DFT results

r2SCAN shifted to the HSE06 gap + SOC predicts that Ba2AtBrF2 (P4mm) has a n⊥c (λ = 589 nm) of 1.94 and a refractive index along the c axis at 589 nm of 1.92.